{"compound": "KY2S3", "space_group": "P-3m1", "method": "DFT (r2SCAN)", "contrast of the reflectance between polarisations at 633 nm [points]": 41, "mean ε2 of the transitions between bands from 800 to 2500 nm": 1.1, "mean absorption of a small sphere in water from 700 to 1350 nm [μm² per μm³]": 19.9, "mean absorption of a small sphere in water from 400 to 700 nm [μm² per μm³]": 11.8}
{"compound": "CaZr2N3", "space_group": "P-3m1", "system": "wavelength: 633, thickness: 10", "method": "DFT-PBEsol", "contrast of the reflectance between polarisations at 633 nm [points]": 10, "mean absorption of a small sphere in water from 400 to 700 nm [μm² per μm³]": 13.2, "mean absorption of a small sphere in water from 700 to 1350 nm [μm² per μm³]": 21.2, "mean ε2 of the transitions between bands from 800 to 2500 nm": 11.8}
{"compound": "Nd7Cu8O16", "space_group": "I4/mmm", "method": "DFT (r2SCAN)", "contrast of the reflectance between polarisations at 633 nm [points]": 6, "mean ε2 of the transitions between bands from 800 to 2500 nm": 2.8, "mean absorption of a small sphere in water from 700 to 1350 nm [μm² per μm³]": 24.3, "mean absorption of a small sphere in water from 400 to 700 nm [μm² per μm³]": 10.6}
{"compound": "Cu4AlS5", "space_group": "I-4", "method": "DFT (r2SCAN)", "contrast of the reflectance between polarisations at 633 nm [points]": 11, "mean ε2 of the transitions between bands from 800 to 2500 nm": 13.8, "mean absorption of a small sphere in water from 700 to 1350 nm [μm² per μm³]": 32.9, "mean absorption of a small sphere in water from 400 to 700 nm [μm² per μm³]": 18.3}
{"compound": "K7WMo7O24", "space_group": "R3m", "method": "DFT (r2SCAN)", "contrast of the reflectance between polarisations at 633 nm [points]": 0, "mean ε2 of the transitions between bands from 800 to 2500 nm": 1.4, "mean absorption of a small sphere in water from 700 to 1350 nm [μm² per μm³]": 43.2, "mean absorption of a small sphere in water from 400 to 700 nm [μm² per μm³]": 8.4}